BEEF-vdW gives MgPt5Pd2 (100) (I4/mmm, tetragonal) (thickness t = 5.8 Å) a density of states N(E) averaged over approximately E_F ± 0.2 eV of 1.403 states/eV per atom.
DFT-r2SCAN predicts that substitutional Sn on the Ti site (Sn_Ti) (site 3 of 3) in Ti5Ga2N3 (R-3m, rhombohedral) (20% Sn substitution) has an a of 3.022 Å, a lattice parameter c of 51.26 Å, a mean dopant-site bond length (CN = 3) of 2.740 Å and a change in cell volume per atom of 10.74 %.
DFT-PBEsol predicts that the (001) surface of MgScGa (Pnma) (16.6 Å film) has an E_surf of 1.32 J/m^2.
HLE16 predicts that substitutional As on the O site (As_O) in CdI2-type nickel(IV) oxide (1 out of 18) has a R(589 nm) of 51.02 %, a 589 nm refractive index of 3.647, an extinction coefficient κ (λ = 589 nm) of 2.861, a 193 nm refractive index of 0.783 and an extinction coefficient κ (λ = 193 nm) of 1.645.
r2SCAN+rVV10 predicts that nickel metasilicate (C2/c, monoclinic) (remark: doubtful) has an electron effective mass m* of 7.73 m_0.
DFT-r2SCAN gives substitutional Te on the Cl site (Te_Cl) in K4AuCl3 (Pm-3m, cubic) (1 out of 12) (remark: doubtful) a highest spin magnetic moment among all atomic sites of 0.684 Bohr magnetons.
PET-OMat-S (machine-learned potential) predicts that Ti2Al (P-62m, hexagonal) has a formation energy from the elements of -0.24 eV per atom.
r2SCAN+D3(BJ)-ATM gives the (001) surface of RhPt2Bi4 (C2/m) (6.1 Å film) (remark: doubtful: it includes the strain energy of another functional's geometry) an E_surf of 1.05 J/m^2.
HISS gives CaPtPdGa2 (P4/nmm, tetragonal) a computed band gap E_g of 0.00 eV.
DFT-PBEsol gives CsSnBiI4Br2 (Cc) (remark: doubtful: the cells may differ in a second way, such as a distortion that only some of them made, so their differences needn't come from the stated change) a mixing enthalpy with respect to P-31c CsSnBiBr6 and P-31c CsSnBiI6 of -2.223 meV/atom.
DFT-r2SCAN predicts that VMnCo2 (Fm-3m) has a density of states N(E) averaged over approximately E_F ± 0.4 eV of 0.572 states/eV per atom, a spin polarization near the Fermi level of 70.89 % and a highest spin magnetic moment among all atomic sites of 3.440 Bohr magnetons.
DFT-r2SCAN predicts that La5P4As (001) (Immm, orthorhombic) (thickness t = 10.6 Å) has a work function Φ of 3.25 eV.
vdW-DF2 predicts that substitutional As on the Sb site (As_Sb) in SrCdSbBr (R-3m, rhombohedral) (1 out of 8) (remark: doubtful: it includes the strain energy of another functional's geometry) has a substitution energy of -0.18 eV.
DFT-r2SCAN gives a neutral Al-on-Ga antisite (Al_Ga) in Hf2GaAl3 (R-3m, rhombohedral) (24-atom supercell) a density of states N(E) averaged over approximately E_F ± 0.4 eV of 0.325 states/eV per atom.
DFT-r2SCAN predicts that substitutional Br on the O site (Br_O) (next to 2 Cu) in Ba2CuO3 (Immm, orthorhombic) (1 out of 15) has an a of 3.966 Å, a cell length b of 4.433 Å, a lattice parameter c of 12.86 Å, a mean dopant-site bond length (CN = 2) of 2.663 Å and a change in cell volume per atom of 9.881 %.
vdW-DF-cx predicts that Hf3C2N (P-3m1, trigonal) (remark: doubtful: it includes the strain energy of another functional's geometry) has a formation energy from the elements of -1.51 eV per atom.
DFT-HSE06 predicts that Co substituting for Zn in ilmenite-type ZnSnO3 (R-3) (25% Co) has an a of 5.293 Å, a lattice parameter c of 14.11 Å, a mean dopant-site bond length (CN = 6) of 2.157 Å and a change in cell volume per atom of -0.085 %.
AM05 predicts that PdAu2Sn2Sb2 (C2/m, monoclinic) has a density of states N(E) averaged over approximately E_F ± 0.2 eV of 0.431 states/eV per atom.
DFT-PBEsol gives InGa2BAs4 (Cm, monoclinic) a volume of 21.6 Å³ per atom.
HSEsol predicts that substitutional F on the N site (F_N) in anti-ReO3 tricopper nitride (1 out of 8) has a computed largest energy gap near the Fermi level of 0.965 eV and a computed occupied-unoccupied gap of 0.965 eV. Experiment gives undoped Cu3N (anti-ReO3, Pm-3m) an optical gap of 1.92 eV (UV-vis absorption).
DFT-HSE06 gives In4Al3P6Sb (P1, triclinic) a computed largest energy gap near the Fermi level of 1.806 eV and a computed occupied-unoccupied gap of 1.806 eV.
DFT-r2SCAN predicts that Ti2NbIn (Fm-3m, cubic) has an a of 6.595 Å.
DFT-HSE06 predicts that substitutional W on the Ti site (W_Ti) in HfTiTaPd (P4mm, tetragonal) (1 out of 8) has a density of states N(E) averaged over approximately E_F ± 0.4 eV of 0.694 states/eV per atom.
MACE-MPA-0 (machine-learned potential) gives substitutional Ti on the Zr site (Ti_Zr) in ZrAg2 (I4/mmm, tetragonal) (1 out of 9) a substitution energy of 0.38 eV.